Within ωB97M-V/SMD//B3LYP-D4 with no outer waters, [Rh(H₂O)₆]3+ in water (octahedral, spin multiplicity 1) is found to have a Rh–O(H2O) WBI of 0.37. Pd5Al3 [Pbam] was studied in rev-vdW-DF2 (remark: counts from a falsely ferromagnetic state of an element), where its ΔfH at T = 298 K within the harmonic approximation equals -0.845 eV/atom. Within r2SCAN+rVV10, a surface Mo atom (bonded to 10 Mo, and to F of the adsorbate; level with the adsorbate-free surface's top heavy atom; one of 7 alike) beside the adsorbed product of the step WF4* → WF3* + F* (earlier: WF6 dissociates at its bond to F, then the fragment gives F to the face) on clean Mo(110) (coverage = 0.89/nm2) (remark: the product may have lower forms) is found to have a minimum bond distance r_min(Mo–Mo) of 2.64 Å, a largest bond length d(Mo–Mo) of 3.17 Å and a Mo–F bond length to the adsorbate of 2.32 Å. the elementary step SiBr₂N(CH₃)₂* + * → N(CH₃)₂* + SiBr₂* on Si-terminated NbSi₂(101̄2) was studied in RPBE//rev-vdW-DF2, where its activation barrier relative to the adsorbed reactant equals 0.44 eV. Within rev-vdW-DF2, an ordered monolayer of the thiol C8H18S (R-SH → RS* + H*, R = octyl, H* on a surface anion) on bare anatase TiO2(101) (2.58 molecules per nm², 1 per cell) (remark: not checked against measurements; protons moved, so the layer isn't quite the equation's product) is found to have an energy change per molecule on reaction of the gas with the uncoated surface (negative if energy is released) of -1.38 eV and an energy change per unit area on reaction of the gas with the uncoated surface (negative if energy is released) of -3.6 eV/nm². Within PBEsol on r2SCAN+rVV10 geometries, a slab model of the monoclinic ZrO₂ (010) surface (P21/c, free-standing, 6 cation layers) (3 H₂O(ads) per side per cell, cell area 27 Å²) (remark: the same calculation in r2SCAN+rVV10 missed its lab check) is found to have an E_surf (mean of both faces, relative to the crystal and free H2O at 0 K) of -0.60 J/m^2 and an adsorption energy per H₂O relative to the bare film (negative if favorable) of -1.076 eV. Within PBEsol ΔSCF on r2SCAN+rVV10 geometries, a C atom (in C2H6Al; bonded to 3 H and Al, and to Ru of the surface) of reacted AlMe2Cl (split into C2H6Al (on Ru) and Cl (on Al and Ru)) on pristine RuAl(110) (coverage = 1.00/nm2) (remark: not checked against measurements; other products may be lower) is found to have a vacuum-referenced C 1s BE shift (adsorbate-free substrate's work function added) from the vapor-phase Me2AlCl value for C with bonds to 3 H and Al of -1.53 eV. the gas-phase DEA reaction GeH(OH)₃ + e⁻ → Ge(OH)₃⁻ + H was studied in CCSD(T)//ωB97X-D3(BJ) (remark: not checked against measurements), where its thermochemical threshold at 0 K equals 1.08 eV. Within transition-state theory on r2SCAN+rVV10, the reaction O-H* + HfCp(OMe)3 → O-Hf(C5H5)(OMe)2* + MeOH (HfCp(OMe)3 = (cyclopentadienyl)trimethoxohafnium) on amorphous SiO2 with 4.1 OH per nm² (1.45 nm² cell, gas at 10 Pa) (remark: not checked against measurements; one patch of a glass that a learned potential made; the slab has a lower form) is found to have an Ea,des of the gaseous product at 250 °C (Arrhenius) of 0.54 eV, a log10 of the attempt frequency for desorption of the volatile product in s⁻¹ at 250 °C of 16.9 and a log10(k_des/s⁻¹) of the gaseous product at 250 °C of 11.7. Within r2SCAN+rVV10, polar orthorhombic (Pca21) ZrO2 with La on 6.25% of the cation sites and Nb on 6.25% of the cation sites ((001) film at 0% biaxial strain, one quasi-random Zr28La2Nb2O64 cell, single domain, axis 1 the long one and 3 along the polarization as counted from fluorite) (remark: not checked against measurements) is found to have an elastic constant C11 of 333 GPa, an elastic constant C22 of 371 GPa, an elastic constant C33 of 352 GPa, an elastic constant C23 of 125 GPa, an elastic constant C13 of 101 GPa and an elastic constant C12 of 133 GPa. The etch reaction CuCl2(s) + PMe3(g) → CuCl2(PMe3)(g) of periodic bulk crystal of CuCl₂ [C2/m] was studied in RPBE//r2SCAN+rVV10 (remark: only r2SCAN+rVV10 has a lab check's verdict), where its overall reaction energy per atom removed equals -0.82 eV. Within RPBE//rev-vdW-DF2, the bond scission of adsorbed AlH₂ that gives AlH* and H* on platinum (111) (remark: a bond is so stretched that an adsorbate may be little more than its pieces) is found to have an activation barrier relative to the adsorbed reactant of 0.04 eV. An In atom (neighbours O at 2.04, 2.09, 2.12 and 2.20 Å; nearest metal Ga at 3.26 Å; 2.16 Å from the defect) with the most spin in its sphere at an O vacancy (charge +1; the missing O was bonded to 2 In and 2 Zn; nearest metals Zn at 1.9 Å, In at 2.2 Å, In at 2.3 Å, Zn at 2.5 Å and Zn at 3.2 Å) in a-InGaZnO₄ model prepared by cooling at 270 K/ps was studied in r2SCAN (remark: not checked against measurements; a learned potential made the glass; this method's Ga and In couplings were 30 to 70% too small in two measured radicals; the isotropic part lacks core polarization; this form is never the stable one in HSE06), where its A_iso(¹¹⁵In) equals 1565 MHz, its smallest-magnitude eigenvalue of the In-115 hyperfine matrix equals 1528 MHz, its second-strongest principal hyperfine coupling to the indium-115 nucleus equals 1531 MHz and its ¹¹⁵In A-tensor principal value (largest by absolute value) equals 1635 MHz. P in place of Al at the Al₃Sc(111) / TaN(0001) (WC-type, Ta-terminated) coincidence interface (A = 0.87 nm² per solute, coincidence lattice of 1:4 surface meshes, azimuthal rotation 0°, TaN strained by -1.6% and -1.6%) was studied in r2SCAN (remark: this method missed its lab check; an idealized interface, with no sites tried inside the TaN; the host has moments that may be an artifact; the conductor would break within itself first), where its free-surface minus interface segregation energy per solute atom (Rice-Wang, negative = embrittling), with the solute on the TaN fracture surface equals -1.38 eV and its change in ideal work of separation per unit area on solute segregation, solute remaining on the TaN surface equals -0.25 J/m^2. Within rev-vdW-DF2 on r2SCAN+rVV10 geometries, a single O₂ molecule on freestanding graphene with a pore formed by removing one six-carbon ring and substituting O for the 6 edge atoms (in its well within the opening) is found to have a total spin magnetic moment of 2 μ_B. Within B2GP-PLYP-D3(BJ)//ωB97X-D3(BJ), the W⁺ + F⁻ ion-pair channel in gas-phase electron–WF collisions (remark: not checked against measurements; includes a large, rough spin-orbit shift) is found to have a thermochemical threshold at 0 K of 9.64 eV. A free-standing 1.71 nm thick (0001) film of Ru [P63/mmc] (8 atomic layers, with 7.9 H atoms/nm² adsorbed in an ordered layer on the top face, 300 K, current along [1-100]) was studied in PBEsol on rescaled r2SCAN geometries (remark: not checked against measurements), where its conductance per unit width in the ballistic limit equals 31.7 G₀/nm, its Sharvin conductance per unit area equals 1.45 ×10¹⁵ S/m², its ballistic conductance per unit area relative to bulk equals 1.02, its conductivity ratio σ/σ_bulk assuming equal, constant relaxation times equals 0.823 and its ballistic conductance ratio G/G_clean (same crystallographic direction) equals 0.950. Within RPBE + defect scattering theory, a Cᵢ center in AuAl [P2₁/m, no. 11] (beta = 92°) (remark: not checked against measurements; may depend on the cell's size) is found to have a Δρ0,avg/c in the dilute limit of 23.9 μΩ cm per at.%. polar orthorhombic (Pca21) Hf0.5Zr0.5O2 with Ga on 6.25% of the cation sites and compensating vacancies on 1.56% of the O sites (stress-free, one quasi-random Hf15Zr15Ga2O63 cell) was studied in HSE06 (remark: not checked against measurements), where its Hill average of the bulk modulus, KH equals 196 GPa and its arithmetic mean of the Voigt and Reuss shear moduli equals 94 GPa. Within RPBE//rev-vdW-DF2, atomic Ni adsorbed on Ni(111) (remark: the same calculation in rev-vdW-DF2 missed its lab check) is found to have an E_form relative to bulk Ni of 1.05 eV. Within rev-vdW-DF2, the reaction Al(C2H5)2* + TiCpCl3* → Al(C2H5)2Cl* + TiCpCl2* on Al-terminated Al3Ti(110) (remark: this method missed its lab check; a lower minimum lies just before the saddle; the top lies below the separated reactants or products) is found to have an activation barrier with respect to the separately adsorbed reactants of -0.08 eV. Within scalar-relativistic Hartree-Fock, the Mg + Te system (two neutral atoms in free space) (energies in the center-of-mass system, collision at zero impact parameter, lowest state found) (remark: not checked against measurements) is found to have a turning-point distance for a collision energy of 1000 eV of 0.532 Å. The reaction BuNH2 → C4H10N* + H* (by N-H scission; BuNH2 = butylamine) on a-HfO₂ slab with 6.7 surface OH per nm² (surface cell area 1.19 nm², p = 10 Pa) was studied in transition-state theory on rev-vdW-DF2//r2SCAN+rVV10 (remark: this method missed its lab check on sticking probabilities; a lower path may exist; one patch of a glass that a learned potential made; with estimated vibrations), where its log10 of the surface reaction rate constant relative to the adsorbed state, k in s⁻¹, T = 250 °C equals 1.9. Within r2SCAN on r2SCAN+rVV10 geometries, a surface Al atom (bonded to 3 O, and to N of the adsorbate; 0.4 Å above the adsorbate-free surface's top heavy atom) beside intact adsorbed SiH3(NiPr2) on bare (0001) surface of α-Al₂O₃ (coverage = 0.73/nm2) (remark: at best metastable, as a reacted form is lower) is found to have a Bader charge on Al in the ground state of 2.46 e and a Bader charge on core-ionised Al, counting the hole's positive charge of 2.91 e.